Computed values

compound	space group	system	functional	remark	work function [eV]	experimental value
HfZr₂N₃	P3̄m1	(101̄0) surface plane, 11.1 Å thick layer	optB86b-vdW	-	4.00	-
AuInSn	C2/m	(110) surface, 10.7 Å film	GGA-PBE	-	4.11	-
MnP-type MoAs	Pnma	(100) surface, 6.1 Å film	r²SCAN	-	4.85	-
TiIrSi₂	P2₁/m	(010) surface plane, 6.0 Å thick layer	GGA-PBE	-	4.53	-
B27 titanium monosilicide	-	(100) surface plane, 16.3 Å thick layer	r²SCAN	-	2.91	-
MoSi₂C₃	Imm2	(010) surface plane, 9.6 Å thick layer	r²SCAN	-	5.25	-
Ta₄VC₅	Immm	(010) surface plane, 8.8 Å thick layer	GGA-PBE	-	3.79	-
Sc₂CN	P4/mmm	(110) surface plane, 11.5 Å thick layer	GGA-PBEsol	-	4.21	-
vulcanite (CuTe)	Pmmn	sheet, 3 layers	PBE+D3(BJ)	-	4.34	-
FeCo₂Pt	Pmmm	(110) surface plane, 4.2 Å thick layer	r²SCAN	-	5.00	-
ordered Hf₀.₅Ti₀.₅SSe	P2/m	2D form, 2 layers thick	GGA-PBEsol	-	5.54	-
Mn₂AlSb	P2₁	(001) surface plane, 4.9 Å thick layer	GGA-PBE	-	4.34	-
ordered TiGe₀.₅Si₁.₅	P2/c	(010) surface plane, 8.3 Å thick layer	r²SCAN	-	4.56	-
FeCoSi₄	R3̄m	(112̄0) surface plane, 3.8 Å thick layer	r²SCAN	doubtful	4.81	-
TiFe3Co2	Cmmm	(100) surface, 6.0 Å film	AM05	doubtful	4.32	-
trigonal Te	P3221	(0001) surface, 15.9 Å film	HSE06	-	4.63	Te (P3121): work function = 4.8 eV (approximate value)
CoAg	P-6m2	(11-20) surface, 8.0 Å film	r²SCAN	-	4.16	-
α-tantalum metal	-	(110) surface plane, 4.6 Å thick layer	WC	-	4.69	work function = 4.8 eV (single crystal, (110) face, linear temperature fit extrapolated to 0 K, thermionic emission)
TiNbO₄	Cmmm	(010) surface plane, 3.4 Å thick layer	GGA-PBE	-	5.24	-
Al₂Cu	P3̄m1	(101̄0) surface plane, 12.5 Å thick layer	GGA-PBE	-	4.10	-
PtCuSn2	-	(10-10) film, about 11 Å thick, with Si for the outermost Sn	LDA	-	4.97	-
CoPd	R3̄m	(112̄0) surface plane, 8.0 Å thick layer	LDA	-	4.76	-
TiVO₄	I4̄m2	(100) surface plane, 3.7 Å thick layer	GGA-PBEsol	-	4.73	-
RuCuAl₂	P4/mmm	(110) surface plane, 4.3 Å thick layer	GGA-PBE	-	4.68	-